DFT results

rocksalt tin selenide (Fm-3m) by r2SCAN+rVV10 -> theoretical density 6.12 g/cm^3, atomization energy per atom 3.52 eV/atom, electronic density of states at the Fermi level N(E_F) 0.013 per eV per atom; vs lab value: SnSe (Pnma): cohesive energy 619 kJ/mol (heats of formation); SnSe (orthorhombic, Pnma): density 6.179 g/cm³ (300 K)
orthorhombic SrPtIr2O6 (Cmmm) by r2SCAN -> E_form -1.30 eV/atom
Ba3PdO4 (Pmmm) by r2SCAN+rVV10 -> net spin moment 0.00 μB/atom
rhombohedral Li2HfTiRhIrGeSi (R3m), temperature: 900, bands: hse06, carriers: holes, doping: 19 by AMSET without the carriers' screening of phonons (r2SCAN's bands fitted to HSE06's, with spin-orbit coupling) -> p-type Seebeck coefficient S (10¹⁹ cm⁻³, 900 K, AMSET) 660 uV/K, maximum p-type power factor at 900 K from AMSET 71.4 μW/(cm K²), doping-optimised p-type AMSET power factor along the most favourable axis at 900 K 76.4 μW/(cm K²), p-type power factor anisotropy at 900 K (AMSET, best-axis peak over worst-axis value at the same doping) 1.1, peak p-type ZT at 900 K with an assumed lattice thermal conductivity 2.84
hexagonal NbTcSi (P-62m) by r2SCAN, harmonic -> lowest Γ-point optical phonon frequency (r2SCAN, negative if imaginary) 111 1/cm, highest optical phonon frequency at the Gamma point calculated with r2SCAN without LO/TO splitting 446 1/cm, ω_min at cell-doubling q-points (r2SCAN, negative if imaginary) 84 1/cm, phonon ω_min (r2SCAN, negative if imaginary, else 0) 0 1/cm, r²SCAN maximum phonon frequency ω_max 482 1/cm, avg. phonon freq. (DFT, r2SCAN) 241 1/cm
tetragonal SmCuAsO (P4/nmm) by r2SCAN+rVV10, from the optical spectrum -> plasma frequency of the Drude term 3.50 eV
rhombohedral CaNi3CoO8 (R-3m) by r2SCAN+U, with independent particles -> film k at 365 nm 1.46, optical constant n of the film at a wavelength of 365 nm 2.59
orthorhombic Si2C5 (Pna21) by r2SCAN -> shear modulus 41 GPa, Young's modulus 97 GPa
Zn3Sn2P4Te (I-4m2), (101) surface by r2SCAN+rVV10 (remark: may be polar) -> surface energy γ 0.92 J m-2
rhombohedral Na6LaSb3 (R-3m), temperature: 900, bands: hse06, carriers: electrons, doping: 19 by phonons at Γ and the response to a field (r2SCAN) -> static relative permittivity supplied to AMSET 23.8, effective polar-optical-phonon (POP) energy 18 meV
ZnSe2O5 (Pbcn), window: 120 400 by r2SCAN+rVV10 -> wavenumber of the most intense Raman band in the 120–400 cm⁻¹ region 307 1/cm, Raman efficiency of the most intense line between 120 and 400 cm⁻¹ 286.6 10⁻⁹ per cm and steradian, total Raman dS/dΩ (non-LO modes, 120–400 cm⁻¹) 1100.2 10⁻⁹ per cm and steradian, peak area of the strongest Raman mode in the 120–400 cm⁻¹ region normalized to the area of the entire spectrum 11 %, frequency of the highest optical mode at q = 0 neglecting LO–TO splitting 896 1/cm
tetragonal BeAl2Se4 (I-4), (100) facet by r2SCAN+rVV10 -> VBM depth below vacuum 6.08 eV
rhombohedral BaPbF6 (barium hexafluoroplumbate) (R-3) by r2SCAN -> compression modulus 42 GPa
hexagonal KAu5 (P6/mmm) by r2SCAN -> bulk resistivity at room temperature 11.2 μΩ·cm
Li2ScZrSb8O15N (C2) by r2SCAN+rVV10 -> E_form -1.88 eV/atom
orthorhombic Rh2O3 (rhodium(III) oxide) (Pbcn) by HSE06 -> calculated minimum direct energy gap 2.54 eV, calculated E_g^SOC 2.54 eV; vs lab value: Rh2O3 (I, R-3c): band gap 1.4 eV; Rh2O3 (III, Pbca): band gap 1.2 eV